Q: What does DFT (r2SCAN) give for ErMgPd [P-62m] (remark: 4f moments left out)?
A: The magnetization M is 0.0 μ_B/atom.

Task: estimate the DFT (r2SCAN) result for CaPdGa(101) surface [No. 62].
Answer: electron work function 2.8 eV

Q: What does DFT (r2SCAN) give for Cu2S [P43212] (temperature: 150)?
A: The κph ∥ c (150 K, BTE, r2SCAN) is 1.68 W/m-K.

Q: What does DFT (r2SCAN) give for Nb5Se4 [No. 87]?
A: The formation energy per atom is -0.8 eV atom⁻¹.

Task: estimate the DFT (r2SCAN) result for Ca2RuGe2 [No. 12].
Answer: formation energy per atom -0.6 eV atom⁻¹

Q: What does r²SCAN+rVV10 give for Zn4SeS3 [Pmm2]?
A: The mass per unit volume is 4.52 g/cc, the decomposition energy (negative if stable) is 6 meV per atom and the crystal binding energy relative to isolated atoms is 3.26 eV atom⁻¹.

Q: What does hybrid DFT (HSE06) give for Al2GeTe [No. 122]?
A: The magnetization M is 0.0 μ_B/atom.

Task: estimate the DFT (r2SCAN) result for Rb2LaCl5 [No. 62].
Answer: bulk modulus B0 19 GPa

Q: What does DFT (PBEsol) give for SrAlSi [No. 187]?
A: The bulk modulus B0 is 56 GPa.

Task: estimate the r²SCAN+U result for ZnNiO2(10-14) surface [No. 166].
Answer: specific surface energy 1.0 J m⁻²

Q: What does hybrid DFT (HSE06) give for NiAsO4 [No. 109] (remark: without scattering by spins)?
A: The aa component of the lattice thermal conductivity tensor at 300 K (phonon Boltzmann equation, DFT-HSE06) is 6.67 W/m-K, the κL along b at 300 K (BTE, HSE06) is 6.67 W/m-K, the BTE-predicted c-direction phonon thermal conductivity κph at 300 K in HSE06 is 19.42 W/m-K, the average isotopically pure lattice thermal conductivity at 300 K (BTE, HSE06) is 11.04 W/m-K and the lattice thermal conductivity along the most conductive direction at 300 K from the Boltzmann transport equation with HSE06 is 19.42 W/m-K.

Q: What does DFT (r2SCAN) give for the (101) surface of Hf2Pd [I4/mcm]?
A: The electron work function is 3.8 eV.

Q: What does DFT (r2SCAN) give for Mg2B [No. 164]?
A: The √⟨v_F²⟩ is 8.84 10⁵ m/s, the a-axis plasma frequency is 6.26 eV, the plasma frequency along the b axis is 6.26 eV and the c-axis plasma frequency is 5.27 eV.

Task: estimate the DFT (r2SCAN) result for ZrFe3(0001) surface [No. 194].
Answer: specific surface energy 2.3 J m⁻²

Task: estimate the hybrid DFT (HSE06) result for Kurrol's salt (NaPO3) [No. 14] (temperature: 300).
Answer: lattice thermal conductivity along the most conductive direction at 300 K from the Boltzmann transport equation with HSE06 1.46 W/m-K, average isotopically pure lattice thermal conductivity at 300 K (BTE, HSE06) 1.02 W/m-K, four-phonon scattering rate normalized to the total rate for heat-carrying phonons at 300 K (BTE at the HSE06 level) 29.4 %, mean free path above which phonons carry half of the heat at 300 K (Boltzmann transport, HSE06) 2.4 nm, aa component of the lattice thermal conductivity tensor at 300 K (phonon Boltzmann equation, DFT-HSE06) 0.80 W/m-K and κL along b at 300 K (BTE, HSE06) 1.46 W/m-K

Task: estimate the r²SCANh, of the electrons alone, at long wavelengths result for La3SbO3 [C2/m].
Answer: n_max − n_min 0.520 and RI 2.717